With GGA-PBEsol, we obtain for KTeTl (Pnma, no. 62) a CBM effective mass of 0.48 m0.